Computed values

Hf2N2ClBr (R3m), sheet, 3 layers | DFT (LDA) (remark: doubtful) | electron affinity 4.20 eV
Hf$_2$Pt$_2$Se$_3$S$_5$, nanosheet | PW91 | electron affinity 4.83 eV
rhombohedral InGaSeTe (R3m, rhombohedral), nanosheet, 2 ML | SCAN (remark: doubtful) | electron affinity 3.62 eV
rhombohedral Cd$_4$S$_3$Te (R$\bar{3}$m, rhombohedral), (11$\bar{2}$0) surface, film thickness 7.8 Å | AM05 | electron affinity 4.61 eV
trigonal Cd$_2$SSe (P3m1, trigonal), (11$\bar{2}$0) surface, film thickness 4.2 Å | HSE06@PBE | electron affinity 3.50 eV
cubic potassium fluoride (Fm$\bar{3}$m, cubic), (0 0 1) surface, film thickness 10.6 Å | DFT (r2SCAN) | electron affinity 0.31 eV
monoclinic HfPtS$_2$Se$_2$ (Pm, monoclinic), nanosheet, 2 ML | PBE0@PBE (remark: doubtful) | electron affinity 4.33 eV
orthorhombic rubidium aluminate (Pna2$_1$, orthorhombic), (0 1 0) surface, film thickness 4.0 Å | HSE06@PBE | electron affinity 1.73 eV
4H-tin disulfide (P6$_3$mc, hexagonal), nanosheet, 3 ML | r2SCAN+D3(BJ) | electron affinity 5.33 eV [observed: SnS2 (P-3m1): electron affinity 4.16 eV (single crystal, 300 K, slight surface contamination, possible band bending, XPS and IPES)]
orthorhombic mercury zinc selenide (HgZn$_2$Se$_3$) (Imm2, orthorhombic), (1 0 0) surface, film thickness 6.1 Å | PBE+D3(BJ) | electron affinity 4.06 eV
monoclinic zirconia, (0 0 1) surface, film thickness 5.2 Å | DFT (r2SCAN) | electron affinity 3.00 eV [observed: ZrO2 (phase not stated): electron affinity 2.4 eV]
Bi$_3$Sb$_2$AsSe$_3$Te$_6$, nanosheet | DFT (LDA) (remark: doubtful) | electron affinity 4.88 eV
CsO3Cl (Pmn21), (100) surface, 13.1 Å film | DFT-PBE | electron affinity 1.07 eV
monoclinic gallium(III) telluride (Cc, monoclinic), (0 1 0) surface, film thickness 14.2 Å | DFT (LDA) | electron affinity 4.65 eV
Sn3S2Se4 (C2/m), sheet, 1 layer | DFT (LDA) | electron affinity 5.38 eV
hexagonal MoSSe (P6$_3$mc, hexagonal), nanosheet, 3 ML | DFT (r2SCAN) (remark: doubtful) | electron affinity 3.69 eV
tetragonal Zn$_2$SO (P4/mmm, tetragonal), (1 1 0) surface, film thickness 4.7 Å | DFT-PBE | electron affinity 4.34 eV
trigonal Mg$_3$ICl$_5$ (P31m, trigonal), nanosheet, 1 layer thick | rev-vdW-DF2 | electron affinity 2.49 eV
rhombohedral tin germanide (SnGe) (R$\bar{3}$m, rhombohedral), (11$\bar{2}$0) surface, 8.5-Å-thick slab passivated with hydrogen | DFT (LDA) | electron affinity 4.11 eV
wurtzite aluminum phosphide (P6$_3$mc, hexagonal), (10$\bar{1}$0) surface, film thickness 6.7 Å | optB88-vdW | electron affinity 4.11 eV
tetragonal hafnium titanate (P$\bar{4}$2$_1$m, tetragonal), (1 0 0) surface, film thickness 4.8 Å | DFT-PBE | electron affinity 4.15 eV
cadmium chloride, Sb-for-Cd substitution in a sheet, dopant: Sb, 25% | HSE06@PBE | electron affinity 4.20 eV
monoclinic magnesium mercury iodide (MgHgI$_4$) (P2$_1$/m, monoclinic), nanosheet, 2 ML | DFT (LDA) | electron affinity 4.45 eV
rhombohedral Zn$_2$STe (R3m, rhombohedral), (11$\bar{2}$0) surface, film thickness 8.1 Å | revTPSS | electron affinity 3.43 eV